Computed values

r2SCAN run on ReMn2GeC (space group P4/mmm) finished: largest atomic moment = 2.89 μB, magnetisation = 0.00 T, size of the spin polarisation at Fermi level = 0.00 %, lead of parallel spins over the best other order = -96 meV per magnetic atom
r2SCAN+U+rVV10 run on BiFe3O6 (space group P63/mcm) finished: formation energy = -1.3 eV per atom
r2SCAN run on CuGaSi2N4 (space group Pc) finished: formation energy = -0.8 eV per atom
r2SCAN+rVV10 run on AlSbO3S (space group C2) finished: volume = 18 Å³ per atom
r2SCAN run on Sc4Ni2In3Si (space group Cmmm) finished: calculated band gap = 0.0 eV
r2SCAN run on BaZn4O5 (space group Cmc21) finished: density = 5.81 g/cm³, energy above competing phases = 55 meV/atom, cohesive energy = 4.04 eV/atom
DD-r2SCANH with spin-orbit coupling run on SrZr(BO3)2 (space group P63/m) finished: calculated band gap = 8.3 eV
r2SCAN run on Ga2Ge7 (space group P63/mmc) finished: formation energy = 0.2 eV per atom
r2SCAN run on L12 Ni3Pd (space group Pm-3m) finished: density = 9.99 g/cm³, cohesive energy = 4.48 eV/atom, states at Fermi level = 1.24 per eV per atom
r2SCAN run on La4O5 (space group P-3m1) finished: formation energy = -3.4 eV per atom
r2SCAN run on Cu2Al2O5 (space group R-3m) finished: density = 4.75 g/cm³, energy above competing phases = 236 meV/atom, cohesive energy = 5.19 eV/atom, states at Fermi level = 0.13 per eV per atom
r2SCAN run on Sc2IrPt4AlB2 (space group P4/mbm) finished: formation energy = -0.9 eV per atom
r2SCAN+rVV10 run on CdZn2TeSe2 (space group Imm2) finished: magnetic moment = 0.0 μB per atom
r2SCAN run on Mo4O5 (space group I41/amd) finished: formation energy = -1.7 eV per atom
r2SCAN run on Fe5CoPd2N2 (space group I4/mmm) finished: largest atomic moment = 2.75 μB, magnetisation = 1.70 T, size of the spin polarisation at Fermi level = 74 %, lead of parallel spins over the best other order = 66 meV per magnetic atom
r2SCAN0 run on CsLiCl2 (space group P4/nmm) finished: formation energy = -2.2 eV per atom
r2SCAN+rVV10 run on Zn2SnSb2 (space group C2/m), (91-1)-oriented surface finished: work function = 4.9 eV
r2SCAN+U run on CaCu2(BO3)2 (space group I-42m) finished: largest altermagnetic splitting = 0.06 eV, mean altermagnetic splitting = 0.006 eV, lead of the best altermagnetic order over the best other = 0.1 meV per magnetic atom
r2SCAN run on Cu3SiTe (space group P2/c) finished: density = 6.60 g/cm³, energy above competing phases = 43 meV/atom, cohesive energy = 3.78 eV/atom, states at Fermi level = 0.24 per eV per atom
r2SCAN run on Rh2MnSi (space group Fm-3m) finished: shear modulus = 74 GPa, Young's modulus = 200 GPa
r2SCAN+rVV10 run on LaYIrO5 (space group C2/m) (remark: the magnetic order is undecided) finished: magnetic moment = 0.0 μB per atom
PBEsol run on Zr2VFe3 (space group P63/mmc) finished: density = 7.89 g/cm³, energy above competing phases = 16 meV/atom, states at Fermi level = 1.00 per eV per atom
PBEsol+DMFT at 600 K with a fixed double counting, paramagnetic run on Hf3Ti2Co2Pd13 (space group P4/mmm), double counting: fixed, bands: pbesol, kelvin: 600 finished: paramagnet's gap by DMFT = 0.0 eV, mass enhancement by DMFT = 2.10, electronic heat capacity coefficient γ by DMFT, per formula unit = 47.6 mJ/(mol K²), paramagnet's largest lasting local moment along one axis by DMFT = 0.72 μB, largest instantaneous local moment along one axis by DMFT = 1.62 μB
r2SCAN+rVV10 run on pyrite-type nickel diselenide finished: largest atomic moment = 1.19 μB, magnetisation = 0.00 T, size of the spin polarisation at Fermi level = 0.00 %, lead of parallel spins over the best other order = -124.9 meV per magnetic atom